| Formula | Space group | Case | Functional | Remark | Result |
|---|---|---|---|---|---|
| NaLiZnO2 | P3m1 | -2.4% uniaxial strain along [0001] | vdW-DF | - | directional harmonic mean hole mass ⟨1/m$_h$*⟩⁻¹ 1.173 m₀; E(ε) − E(0) 2.203 meV per atom; stress along the uniaxial loading direction (positive for tension) -2.498 GPa |
| Rb2TeSeS4 | P1 | +2.4% uniaxial strain along [001], other dimensions held | r²SCAN+D3(BJ)-ATM | doubtful | directional harmonic mean hole mass ⟨1/m$_h$*⟩⁻¹ 1.286 m₀ |
| NiPt3O8 | P-3m1 | +0.75% biaxial strain in the (0001) plane | r²SCAN+rVV10 | - | directional harmonic mean hole mass ⟨1/m$_h$*⟩⁻¹ 2.385 m₀; E(ε) − E(0) 1.595 meV per atom; average in-plane stress (tensile positive) 3.218 GPa |
| CrSiO3 | Pmma | on the lattice of ZnSiO3 | SOGGA | - | directional harmonic mean hole mass ⟨1/m$_h$*⟩⁻¹ 2.045 m₀; highest spin magnetic moment among all atomic sites 3.576 Bohr magnetons |
| C$_{20}$H$_{20}$S$_2$ | P-1 | at 2 GPa | r²SCAN+D3(BJ) | doubtful | directional harmonic mean hole mass ⟨1/m$_h$*⟩⁻¹ 2.167 m₀ |
| MgCu$_2$GeS$_2$Se$_2$ | C2 | - | r2SCAN | - | directional harmonic mean hole mass ⟨1/m$_h$*⟩⁻¹ 0.409 m₀ |
| Pb$_4$MgSSe$_4$ | I4/m | - | PBEsol | - | directional harmonic mean hole mass ⟨1/m$_h$*⟩⁻¹ 0.183 m₀ |
| TlKO | C2/m | - | PBEsol | - | directional harmonic mean hole mass ⟨1/m$_h$*⟩⁻¹ 1.513 m₀ |
| InScY$_2$O$_6$ | R-3 | - | mBJ | - | directional harmonic mean hole mass ⟨1/m$_h$*⟩⁻¹ 1.619 m₀ |
| rhombohedral MoLu$_6$O$_{12}$ | - | - | PBEsol | doubtful | directional harmonic mean hole mass ⟨1/m$_h$*⟩⁻¹ 2.009 m₀ |
| 2H-WTe2 | P63/mmc | - | LAK | - | directional harmonic mean hole mass ⟨1/m$_h$*⟩⁻¹ 0.463 m₀; median energy of optical excitations 3.769 eV |
| Sr4SeTe3 | Cmmm | +2.4% uniaxial strain along [100] | r2SCAN | - | directional harmonic mean hole mass ⟨1/m$_h$*⟩⁻¹ 0.421 m₀; E(ε) − E(0) 3.166 meV per atom; stress along the uniaxial loading direction (positive for tension) 1.214 GPa |
| ordered PbS$_{0.5}$Se$_{0.25}$Te$_{0.25}$ | P3m1 | - | PBEsol | - | directional harmonic mean hole mass ⟨1/m$_h$*⟩⁻¹ 0.487 m₀; elastic stiffness c11 48.53 GPa; elastic stiffness c12 52.62 GPa; elastic stiffness c13 16.87 GPa; elastic stiffness c33 25.16 GPa |
| HfCs$_2$Br$_5$I | I4mm | -1% biaxial strain in the (110) plane | PBEsol | - | directional harmonic mean hole mass ⟨1/m$_h$*⟩⁻¹ 0.797 m₀; E(ε) − E(0) 0.484 meV per atom; average in-plane stress (tensile positive) -0.191 GPa |
| RhSrBaH$_5$ | Imm2 | +2.4% uniaxial strain along [100], other dimensions held | HSE06 | - | directional harmonic mean hole mass ⟨1/m$_h$*⟩⁻¹ 1.545 m₀; E(ε) − E(0) 1.291 meV per atom; stress along the uniaxial loading direction (positive for tension) 1.455 GPa |
| ordered MoOI$_{0.5}$Cl$_{3.5}$ | P1 | - | r²SCAN+rVV10 | doubtful | directional harmonic mean hole mass ⟨1/m$_h$*⟩⁻¹ 3.051 m₀ |